With r2SCAN+rVV10, we obtain for Tl<sub>2</sub>TcI<sub>4</sub>Cl<sub>2</sub> (#12) a distance between the nearest technetium and chlorine atoms of 2.35 Å, a distance between the nearest technetium and iodine atoms of 2.73 Å and a distance between the nearest thallium and chlorine atoms of 3.26 Å.

Calculations on LaY3Cu2 (P4/mmm) with r²SCAN yield a distance between the nearest yttrium and copper atoms of 2.96 Å and a first-neighbor distance r(La–La) of 3.49 Å.

With r2SCAN+U, we obtain for Ga<sub>2</sub>AlCrO<sub>6</sub> (#146) a distance between the nearest aluminum and oxygen atoms of 1.88 Å, a distance between the nearest gallium and oxygen atoms of 1.90 Å and a distance between the nearest chromium and oxygen atoms of 1.97 Å.

Calculations on Sr2Ge2Sb (P4/mbm) with r2SCAN+rVV10 yield a first-neighbor distance r(Ge–Ge) of 2.51 Å, a distance between the nearest germanium and antimony atoms of 3.11 Å and a distance between the nearest strontium and germanium atoms of 3.22 Å.

With r2SCAN+rVV10, we obtain for Co(BC<sub>4</sub>N<sub>4</sub>)<sub>2</sub>·2H<sub>2</sub>O (#5) a distance between the nearest oxygen and hydrogen atoms of 0.98 Å, a distance between the nearest carbon and nitrogen atoms of 1.15 Å, a distance between the nearest boron and carbon atoms of 1.58 Å and a distance between the nearest cobalt and oxygen atoms of 2.01 Å.

Calculations on Co<sub>2</sub>PaO<sub>4</sub> (#74) with r2SCAN+U yield a distance between the nearest cobalt and oxygen atoms of 2.09 Å and a distance between the nearest protactinium and oxygen atoms of 2.18 Å.

With r²SCAN, we obtain for UCu<sub>2</sub>Si<sub>2</sub> (#139) a distance between the nearest copper and silicon atoms of 2.38 Å and a distance between the nearest uranium and silicon atoms of 3.06 Å.

Calculations on Pr<sub>3</sub>BiO<sub>7</sub> (#63) with r²SCAN yield a distance between the nearest bismuth and oxygen atoms of 2.09 Å and a distance between the nearest praseodymium and oxygen atoms of 2.34 Å.

Calculations on MgZrAu<sub>6</sub> (#12) with r²SCAN yield a first-neighbor distance r(Au–Au) of 2.90 Å, a distance between the nearest magnesium and gold atoms of 2.91 Å and a distance between the nearest zirconium and gold atoms of 2.92 Å.

With r²SCAN, we obtain for CrPd6Sn (P4/mmm) a distance between the nearest chromium and palladium atoms of 2.75 Å, a first-neighbor distance r(Pd–Pd) of 2.75 Å and a distance between the nearest palladium and tin atoms of 2.81 Å.

With r2SCAN+rVV10, we obtain for GaGeS<sub>3</sub> (#12) a distance between the nearest germanium and sulfur atoms of 2.23 Å and a first-neighbor distance r(Ga–Ga) of 2.41 Å.

Calculations on K<sub>6</sub>CoSe<sub>4</sub> (#186) with r2SCAN+rVV10 yield a distance between the nearest cobalt and selenium atoms of 2.48 Å and a distance between the nearest potassium and selenium atoms of 3.22 Å.

Calculations on TiAg3 (P4/nmm) with r²SCAN yield a first-neighbor distance r(Ti–Ti) of 2.79 Å and a first-neighbor distance r(Ag–Ag) of 2.89 Å.

With r2SCAN+U, we obtain for Cu<sub>3</sub>MgCr<sub>4</sub>O<sub>12</sub> (#204) a distance between the nearest copper and oxygen atoms of 1.87 Å, a distance between the nearest chromium and oxygen atoms of 1.93 Å and a distance between the nearest magnesium and oxygen atoms of 2.53 Å.

Calculations on C<sub>14</sub>H<sub>15</sub>BrINO<sub>2</sub> (#2) with r2SCAN+rVV10 yield a distance between the nearest hydrogen and nitrogen atoms of 1.03 Å, a distance between the nearest carbon and hydrogen atoms of 1.08 Å, a distance between the nearest carbon and oxygen atoms of 1.24 Å, a distance between the nearest carbon and nitrogen atoms of 1.36 Å, a first-neighbor distance r(C–C) of 1.37 Å and a distance between the nearest carbon and bromine atoms of 1.90 Å.

Calculations on PbCd<sub>5</sub>Cl<sub>12</sub> (#12) with r2SCAN+rVV10 yield a distance between the nearest cadmium and chlorine atoms of 2.64 Å and a distance between the nearest lead and chlorine atoms of 2.87 Å.

With r2SCAN+U, we obtain for KCrW<sub>2</sub>O<sub>8</sub> (#164) a distance between the nearest tungsten and oxygen atoms of 1.74 Å, a distance between the nearest chromium and oxygen atoms of 1.96 Å and a distance between the nearest potassium and oxygen atoms of 2.82 Å.

Calculations on La<sub>3</sub>ScTe<sub>6</sub> (#58) with r2SCAN+rVV10 yield a distance between the nearest scandium and tellurium atoms of 2.80 Å and a distance between the nearest lanthanum and tellurium atoms of 3.17 Å.

With r2SCAN+rVV10, we obtain for C26H10F8 (P-1) a distance between the nearest carbon and hydrogen atoms of 1.08 Å, a distance between the nearest carbon and fluorine atoms of 1.33 Å and a first-neighbor distance r(C–C) of 1.36 Å.

Calculations on Ca2ScZrBi4 (P2/m) with r2SCAN+rVV10 yield a distance between the nearest zirconium and bismuth atoms of 3.00 Å, a distance between the nearest scandium and bismuth atoms of 3.01 Å and a distance between the nearest calcium and bismuth atoms of 3.20 Å.

With r²SCAN, we obtain for CuNiFe<sub>2</sub>Cr<sub>8</sub>S<sub>16</sub> (#160) a distance between the nearest nickel and sulfur atoms of 2.26 Å, a distance between the nearest iron and sulfur atoms of 2.27 Å, a distance between the nearest copper and sulfur atoms of 2.29 Å and a distance between the nearest chromium and sulfur atoms of 2.37 Å.

Calculations on TaCo<sub>2</sub>Ru (#123) with r²SCAN yield a distance between the nearest cobalt and ruthenium atoms of 2.64 Å and a distance between the nearest tantalum and cobalt atoms of 2.64 Å.

Calculations on Co3Ni2Ir4 (C2/m) with r²SCAN yield a distance between the nearest cobalt and nickel atoms of 2.52 Å, a distance between the nearest nickel and iridium atoms of 2.55 Å and a distance between the nearest cobalt and iridium atoms of 2.57 Å.

Calculations on Y<sub>2</sub>ScCuAl<sub>3</sub>Ge<sub>2</sub> (#38) with r²SCAN yield a distance between the nearest copper and aluminum atoms of 2.57 Å, a distance between the nearest aluminum and germanium atoms of 2.67 Å, a distance between the nearest scandium and copper atoms of 2.69 Å and a distance between the nearest yttrium and copper atoms of 2.84 Å.